Computed values

Hf4TiS10 [C2/m]
functional: PET-OMAD-S+D3(BJ) (machine-learned potential)
remark: without LO-TO splitting
highest Γ-point phonon frequency: 345 1/cm

Sc4InN5 [C2/m]
functional: PET-MAD-S 1.6 (machine-learned potential)
remark: without LO-TO splitting
highest Γ-point phonon frequency: 599 1/cm

CdGeN2 [P3m1]
functional: PBEsol
remark: without LO-TO splitting
highest Γ-point phonon frequency: 822 1/cm

MgScGaO4 [R3m]
functional: MACE-MPA-0 (machine-learned potential)
remark: without LO-TO splitting
highest Γ-point phonon frequency: 618 1/cm

TiMoN [P3m1]
functional: PBEsol
remark: without LO-TO splitting
highest Γ-point phonon frequency: 600 1/cm

HfTiN2 [Pmmn]
functional: r²SCAN+D3(BJ)-ATM
remark: without LO-TO splitting
highest Γ-point phonon frequency: 688 1/cm

PtNiAl3 [P3m1]
functional: PBE
remark: without LO-TO splitting
highest Γ-point phonon frequency: 367 1/cm

Nb3VC2N2 [P-6m2]
functional: PET-MAD-S 1.6 (machine-learned potential)
remark: without LO-TO splitting
highest Γ-point phonon frequency: 724 1/cm

LaSi2TaO8 [I-4m2]
functional: MACE-MPA-0 (machine-learned potential)
remark: without LO-TO splitting
highest Γ-point phonon frequency: 1001 1/cm

YSc4N5 [I4/mmm]
functional: PET-OMAD-S (machine-learned potential)
remark: without LO-TO splitting
highest Γ-point phonon frequency: 648 1/cm

CsRbH2 [R-3m]
functional: PBEsol
remark: without LO-TO splitting
highest Γ-point phonon frequency: 720 1/cm

MgCd2ZnS4 [Cm]
functional: PBEsol
remark: without LO-TO splitting
highest Γ-point phonon frequency: 349 1/cm